Task: estimate the DFT (r2SCAN) result for orthorhombic SrPt5As2 (Immm, orthorhombic).
Answer: As quadrupolar coupling constant CQ (absolute value) 92.8 MHz and maximum arsenic nuclear quadrupole resonance (NQR) frequency 46.6 MHz